sinoite (disilicon dinitride oxide), vanadium on the Si site, charge 0, spin 1/2, about C1 symmetry
functional: DD-PBE0 on HSE06 geometries
sum of N atomic spin populations: -0.01 electrons
sum of O atomic spin populations: 0.01 electrons
sum of Si atomic spin populations: 0.03 electrons
sum of V atomic spin populations: 0.97 electrons